DFT results

aqueous [HfCl5(H2O)]⁻, octahedral, singlet by B3LYP-D4/C-PCM with 12 explicit outer waters => d_avg(Hf–Cl) 2.488 Å, average Hf–OH₂ bond length 2.139 Å, number of solute–H···OH₂ hydrogen bonds to the outer waters 2, count of accepted hydrogen bonds from outer-sphere water 6